Computed values

Q: What does r2SCAN give for Sr₄CaB₃N₆ [Im-3m]?
A: The atomic volume is 15.7 Å3/atom.